InHf2N (R-3m, No. 166) by PET-OMat-S (machine-learned potential) → lowest optical phonon at the zone centre (negative if imaginary) 82.16 cm⁻¹
Cu2Cd3LiMg2 (C222, No. 21) by GGA-PBEsol → lowest optical phonon at the zone centre (negative if imaginary) 48.20 cm⁻¹